Computed values

At the r2SCAN+rVV10 level, wurtzite GaN doped with 41.7% Sc on the cation sites ((0001) epitaxial film, biaxial strain of -2%, alloy modelled by one Ga$_{28}$Sc$_{20}$N$_{48}$ SQS, spatially uniform P reversal passing through hexagonal BN-like layers) shows a V‡ per cation site of 22.86 Å3, a c/a ratio at the transition state of 1.515 and a calculated E$_{gap}$ (at the transition state) of 2.50 eV.

At the r²SCAN level, a single water molecule incorporated molecularly or as two hydroxyl groups in amorphous indium gallium zinc oxide (In:Ga:Zn = 1:1:2) (at a site beside a void where it rests at charge 0 as two hydroxyls, with O bonded to Ga at 1.85 Å, Zn at 2.07 Å, and O bonded to Zn at 2.03 Å, In at 2.19 Å, Zn at 2.44 Å, Fermi level at the conduction band minimum, against water vapour) (remark: a learned potential made the glass; not checked against measurements, and a related check on crystals missed; without dispersion; one site in one model) shows a formation energy in charge state 0 of -1.37 eV.

At the PBE0-D3(BJ) level, the gas-phase reaction AlH2Br → AlHBr + H (remark: not checked against measurements) shows a Δ$_r$H(298 K) of 327.4 kJ/mol and an entropy change of the reaction at 298 K and 1 bar of 120 J/(mol K).

At the r2SCAN+rVV10 level, the reaction Ru(tmm)(CO)3 → Ru(tmm)(CO)2* + CO* (Ru(tmm)(CO)3 = tricarbonyl(trimethylenemethane)ruthenium) at a full inhibitor layer of aniline (bound by aniline → C6H6N* + ½ H2; 5.4 per nm²) on clean (111) facet of Cu (1.48 nm² of surface per supercell) (remark: a surface atom is drawn up, over an unknown barrier; an unconfirmed saddle) shows a d(Ru–C) of the reacting pair at the TS of 3.06 angstrom and a d(C–Cu) of the reacting pair at the TS of 1.83 angstrom.

According to r2SCAN+rVV10, a C atom (bonded to 2 O and C) of intact adsorbed acetic acid on bare GaAs(110) surface (coverage = 0.74/nm2) has a minimum bond distance r$_{min}$(C–O) of 1.24 angstrom, a distance from C to its farthest bonded O neighbor of 1.31 angstrom, a bond length d(C-C) of 1.48 angstrom and a vertical offset Δz from the highest non-H atom of the pre-adsorption surface of 2.0 angstrom.

At the transition-state theory on rev-vdW-DF2//r2SCAN+rVV10 level, the reaction HfCp(NMe2)3 → Hf(C5H5)(NMe2)2* + NMe2* (HfCp(NMe2)3 = (cyclopentadienyl)tris(dimethylamido)hafnium) at a full inhibitor layer of aniline (bound by aniline → C6H6N* + ½ H2; 1.9 per nm²) on clean (0001) facet of Ru (A = 1.57 nm², P = 10 Pa) (remark: not checked against measurements; an unconfirmed saddle; with estimated vibrations) shows a log10 of the net rate per site in s⁻¹ at 150 °C, ignoring competing reactions of -23.0, a log10 of the net rate per site in s⁻¹ at 250 °C, ignoring competing reactions of -19.9 and a log10 of the net rate per site in s⁻¹ at 350 °C, ignoring competing reactions of -17.8.

According to HSE, La on Zr's site in a stack of monoclinic ZrO2(010) between TiN(001) electrodes (2.7 Å from the electrode's outer plane at interface 1, at a site bonded to 1 N + 6 O, 9.2×10¹³ per cm²) (remark: one site in one model) has a Bader charge transfer from defect to electrode, in electrons gained by the electrode of -0.45 and a charge state of the La atom by Bader charge partitioning of 2.21 e.

According to r2SCAN+rVV10//rev-vdW-DF2, the reaction CH3CC* → CH3C* + C* on Al-terminated γ-TiAl(110) (remark: not checked against measurements; the slab's lower magnetic state isn't used) has an energy change of the surface reaction, each species adsorbed on its own of 0.01 eV.